Calculated properties

Q: What does r2SCAN give for ordered CsPbBr₀.₅Cl₂.₅ (No. 8)?
A: The hole effective mass (harmonic mean over directions) is 0.853 m0, the maximum zone-centre vibrational frequency of the computational cell is 224.0 cm^-1 and the enthalpy of mixing ΔH_mix from the Cmcm end members CsPbBr₃ and CsPbCl₃ is 0.669 meV/atom.

Task: estimate the r2SCAN result for Sn5SSe3Te (R3m) (remark: without LO-TO splitting).
Answer: highest Γ-point phonon frequency 204 cm^-1

Q: What does PBEsol give for Hf3Mo2Pd (P4/mmm) (on the lattice of Nb3Mo2Pd)?
A: The ρ × λ parallel to the c axis is 12.79 10⁻¹⁶ Ω m².

Q: What does AM05 give for BeHgS₂Se₂Zn₂ (No. 3)?
A: The volume per atom is 21 Å³/atom.

Q: What does HSE06 give for ordered Ba₀.₅Ca₀.₅AuAg (No. 164)?
A: The density of states N(E) averaged over approximately EF ± 0.2 eV is 0.244 states/eV per atom.

Task: estimate the HSE06 result for ordered ZrCuSiAs₀.₅P₀.₅ (No. 99).
Answer: C33 207.4 GPa, C44 95.39 GPa, isotropic Poisson ratio (VRH) 0.223, longitudinal wave velocity of the polycrystalline aggregate 6.504 km/s, speed of sound (shear waves, polycrystal) 3.885 km/s and ΘD (elastic) 511.9 K

Q: What does PBEsol give for AgAu₃Pd₄ (No. 166)?
A: The calculated band gap Eg is 0.0 eV.

Task: estimate the r2SCAN+D3(BJ) result for TeAsI (P3m1).
Answer: cell parameter a 4.043 angstrom, length of lattice vector c 6.760 angstrom, theoretical density 5.717 g cm⁻³, mean distance to the closest neighbouring atom 2.877 angstrom and mean interatomic distance between arsenic and its 6 nearest neighbouring atoms 2.919 angstrom